amorphous Al<sub>2</sub>O<sub>3</sub> bearing 7.2 OH groups per square nanometer, F atom (in F2S; bonded to S; one of 2 alike) of reacted SF4 (split into F2OS (with O from the slab, with no bond to the surface), HF (with H from the slab, with no bond to the surface) and F (on Al)), surface concentration Γ = 0.90 nm⁻² by HSE06 ΔSCF on r²SCAN+rVV10 geometries (remark: its lab check passed, but had no case like this; one small patch, and a learned potential made the glass; the surface is metastable, as it has a lower form; other products may be lower) => core-level F 1s binding energy (from the vacuum level of the adsorbate-free surface, calibrated to one measured line) 692.11 eV